Computed values

Formula; System; Functional; Remark; Result
bare GaN(10-10); ordered monolayer of the carboxylic acid C12H25NO2 (R-COOH → RCOO* + H*, R = 11-aminoundecyl, H* on a surface anion), 2.43 molecules per nm², 2 per cell; rev-vdW-DF2; "this kind of calculation missed its lab check; such changes were mostly too negative"; coating-induced work function change Δφ from the vacuum level shift under flat-band conditions -1.25 eV
α-cristobalite SiO2(101) with 4.9 single silanols per nm²; reaction O-H* + SiMe2Cl2 → O-SiMe2Cl* + HCl (first ligand exchange), 1.63 nm² cell; HSE06-D3(BJ)//r²SCAN+rVV10; not checked against measurements; "adsorption energy prior to reaction (negative values indicate binding) -0.64 eV; overall reaction energy ΔE (isolated reactants → isolated products) -0.43 eV; E_rxn at the preferred site among those considered (non-interacting reactants to non-interacting products) -0.60 eV; energy of the adsorbed products relative to the separated reactants, prior to desorption -0.67 eV; energy of desorption of the volatile reaction product 0.24 eV"